- 3C-GeC: HSE12+SOC theoretical band gap E_g 2.66 eV
- Cd2 Co4 In1 Mn1 [Pmmm]: AM05 magnetic moment per atom 0.75 μB per atom